We ran r²SCAN+U on FeBi₆P₂O₁₄F₂ (space group C2/c) and found that its formation energy is -1.87 eV per atom.
We ran r2SCAN meta-GGA on Sn₂Al₂Ba (space group P4/nmm) and found that its electric field gradient V_zz at Ba is -1.02 ×10²¹ V/m², its asymmetry parameter of the electric field gradient at Ba is 0.00, its magnitude of C_Q(Ba) is 5.83 MHz and its highest pure quadrupole resonance frequency of barium is 2.92 MHz.
We ran r2SCAN meta-GGA on CuYGe₂ (space group P2₁/m) and found that its mean Bader atomic volume of yttrium is 16.0 Å3, its mean Bader atomic volume of copper is 14.3 Å3 and its mean Bader atomic volume of germanium is 21.8 Å3.
We ran r2SCAN meta-GGA on Ga₄Ag₄La₃ (space group Immm) and found that its reflectance at a wavelength of 450 nm is 43 %, its reflectance at a wavelength of 550 nm is 50 %, its reflectance at a wavelength of 633 nm is 50 % and its reflectance at a wavelength of 650 nm is 50 %.
We ran r2SCAN meta-GGA on Al₅Sc₄Sr (space group P4/mmm) and found that its ε″ (interband, 3 eV) is 11 and its ε″ (interband, 5 eV) is 5.8.
We ran r²SCAN+rVV10 on ordered GaTeI₀.₅Cl₀.₅ (space group Cm) and found that its energy separation ΔE to the next valence band is 0.04 eV.
When AlAg₂La₈ (space group C2/m) is calculated with r2SCAN meta-GGA (remark: metallic, and in good metals electrons carry most of the heat), the bulk modulus divided by modulus of rigidity is 2.60, the longitudinal speed of sound is 2.89 km s⁻¹, the transverse wave speed c_T is 1.46 km s⁻¹, the average sound speed v_avg is 1.64 km s⁻¹, the θ_D is 153 K and the minimum lattice thermal conductivity κ_min is 0.32 W/mK.
We ran r²SCAN with spin–orbit coupling on NaTi2N3 (space group Cmcm) and found that its spin-orbit-induced spin splitting in the valence band is 0.00 meV, its valence-band spin-splitting coefficient α is 0.00 eV Å, its conduction-band spin splitting is 0.00 meV and its conduction-band spin-splitting constant α is 0.00 eV Å.
When Ni₂Ti₄C (space group Fd3̄m) is calculated with r2SCAN meta-GGA, the real part ε_1 of the complex permittivity for 633 nm light is 10 and the ε_2 at 633 nm is 15.
When IrNiLiO₄ (space group Imma) is calculated with r²SCAN+U shifted to the HSE06 gap, the calculated absorption edge offset above E_g is 0.00 eV, the direct absorption edge (α = 10 μm⁻¹) is 1.28 eV, the direct-transition absorption coefficient α(589 nm) is 27 per μm and the ideal solar cell efficiency for a 0.5 μm thick absorber with direct absorption only is 25.3 %.
When YSrSe₂F (space group P4/nmm) is calculated with r2SCAN meta-GGA, the bulk modulus B_0 is 58 GPa.
We ran r²SCAN+rVV10 shifted to the HSE06 gap on C₉H₉Br₂CuN₂ (space group C2/m) and found that its refractive index at 589 nm for light polarized along b is 1.05, its refractive index n for 589 nm light polarised at 28° to the c axis is 1.41 and its principal refractive index at 589 nm (35° from a) is 1.94.
We ran r2SCAN meta-GGA on Bi₂AuPd₂ (space group P4/mbm) and found that its density of states at the Fermi level is 0.33 per eV per atom.
When Dy₅Ge₃C (space group P6₃/mcm) is calculated with r2SCAN meta-GGA (remark: 4f levels left out), the calculated band gap is 0.00 eV.
When KGe3TaO9 (space group P-6c2) is calculated with r²SCAN shifted to the HSE06 gap, the direct absorption edge (α = 1 μm⁻¹) is 5.87 eV, the calculated absorption edge offset above E_g is 0.31 eV, the direct absorption edge (α = 10 μm⁻¹) is 6.31 eV, the direct-transition absorption coefficient α(589 nm) is 0.00 per μm and the ideal solar cell efficiency for a 0.5 μm thick absorber with direct absorption only is 0.0 %.
We ran r2SCAN meta-GGA on YTa2Ga2 (space group I4/mmm) and found that its mean Bader effective charge Q_B of Y is 1.67 e, its mean Bader effective charge Q_B of Ta is 0.29 e and its mean Bader effective charge Q_B of Ga is -1.13 e.